Si at the Σ17 (530)[001] symmetric tilt grain boundary in bcc W (interstitial, 1.14 solute atoms per nm²) was studied in r²SCAN + Landauer transport (remark: this method missed its lab check on pure metals' clean boundaries; may not be converged), where its excess specific resistance relative to the clean boundary equals -0.11 fΩ m², its RA product equals 1.44 fΩ m², its average reflection probability R equals 54.7 % and its Landauer conductance divided by cross-sectional area equals 0.3804 ×10¹⁵ S/m².
Mg at the Σ9 symmetric tilt GB in fcc Ir with boundary plane (221) and tilt axis [11̄0] (substitutional solute on the Ir site, 4.51 atoms nm⁻²) was studied in r²SCAN + Landauer transport (remark: this method missed its lab check on pure metals' clean boundaries; may not be converged), where its excess specific resistance relative to the clean boundary equals 0.334 fΩ m², its RA product equals 0.968 fΩ m², its average reflection probability R equals 65.5 % and its Landauer conductance divided by cross-sectional area equals 0.6760 ×10¹⁵ S/m².